First-principles data

We ran DD-PBE0 on HSE06 geometries on a C–Sc defect pair (CO–ScZr) in monoclinic ZrO2 (charge +1, spin 1, on the O site with 3 Zr at a mean 2.09 Å, about C1 symmetry, nucleus: Sc with 6 O at 2.03 to 2.22 Å and 1 C at 2.37 Å, part of the defect, 2.37 Å from the atom with the most spin) (remark: transition-metal guests' couplings missed their lab check) and found that its scandium-45 isotropic hyperfine constant is -7.40 MHz and its anisotropic hyperfine constant b of ⁴⁵Sc (A∥ = a + 2b) is 5.76 MHz.
We ran r2SCAN on HSE06 geometries on a Sc atom occupying a Sn lattice site (ScSn) in rutile SnO2 (charge +1, spin 1, about C2v symmetry, nucleus: Sc with 6 O at 2.01 to 2.27 Å, part of the defect, 2.27 Å from the atom with the most spin) (remark: transition-metal guests' couplings missed their lab check) and found that its scandium-45 isotropic hyperfine constant is -12.4 MHz and its anisotropic hyperfine constant b of ⁴⁵Sc (A∥ = a + 2b) is -0.12 MHz.
We ran HSE06 on a C–Sc defect pair (CO–ScHf) in HfZrO4 (Pc) (polar orthorhombic phase, Hf and Zr in alternate (001) planes, charge +2, spin 1/2, on the O site with 1 Hf and 2 Zr at a mean 2.11 Å, about C1 symmetry, nucleus: Sc with 6 O at 2.04 to 2.17 Å and 1 C at 2.26 Å, part of the defect, 2.26 Å from the atom with the most spin) (remark: transition-metal guests' couplings missed their lab check) and found that its scandium-45 isotropic hyperfine constant is 10.6 MHz and its anisotropic hyperfine constant b of ⁴⁵Sc (A∥ = a + 2b) is 13.3 MHz.
We ran PBEsol on HSE06 geometries on a Sc–vacancy defect pair (ScAl–VN) in AlN (charge 0, spin 1/2, about Cs symmetry, nucleus: Sc with 4 N at 2.08 to 2.88 Å, part of the defect and with the most spin) (remark: transition-metal guests' couplings missed their lab check; the orbital term is left out, and may be large) and found that its scandium-45 isotropic hyperfine constant is 3.43 MHz and its anisotropic hyperfine constant b of ⁴⁵Sc (A∥ = a + 2b) is 27.2 MHz.
When a Sc–F defect pair (Sc(Si)–F(i)) in 4H-SiC (P6_3mc) (4H polytype, charge -1, spin 1/2, on the quasi-cubic site of Si, about C1 symmetry, nucleus: Sc with 1 F at 2.11 Å and 4 C at 2.11 to 2.26 Å, part of the defect, 2.26 Å from the atom with the most spin) is calculated with DD-PBE0 on HSE06 geometries (remark: transition-metal guests' couplings missed their lab check; this charge is never the stable one), the scandium-45 isotropic hyperfine constant is 33.4 MHz and the anisotropic hyperfine constant b of ⁴⁵Sc (A∥ = a + 2b) is 27.8 MHz.
We ran r2SCAN on HSE06 geometries on Sc on Mg's site next to Ti on Mg's site in MgO (Fm-3m) (charge 0, spin 3/2, about C2v symmetry, nucleus: Sc with 6 O at 2.12 to 2.22 Å, part of the defect, 2.71 Å from the atom with the most spin) (remark: transition-metal guests' couplings missed their lab check; the orbital term is left out, and may be large) and found that its scandium-45 isotropic hyperfine constant is 0.37 MHz and its anisotropic hyperfine constant b of ⁴⁵Sc (A∥ = a + 2b) is 6.01 MHz.